- Au2CuSn3 (P312), neutral Cu-on-Au antisite (next to 2 Cu and 6 Sn), 36-atom cell, from the pure elements: HSE06 (remark: doubtful: it includes the strain energy of another functional's geometry) formation energy 0.26 eV
- hexagonal O₃W (P6₃/mcm), neutral vacant W site, 24-atom supercell, O-rich conditions: r2SCAN+rVV10 formation energy 4.29 eV